Simulation summary

| Compound | System | Method | Remark | Energetically favoured charge state with E_F at the top of the Si0.25Ge0.75 valence band [e] | Charge state with the lowest formation energy for E_F at the CBM of Si0.25Ge0.75 [e] |
|---|---|---|---|---|---|
| V_Si near the interface of SiO2 on strain-relaxed Si0.25Ge0.75(001) | 1.0 Å into the Si0.25Ge0.75 from interface 1, at a site bonded to 1 Ge + 1 O + 2 Si | HISS | one site in one model; shallow levels aren't counted; a nearby site is lower; a lower state of another sort isn't counted; includes a wider rearrangement of the stack; its rebonding leaves an atom further out short of a bond | 0.00 | -2 |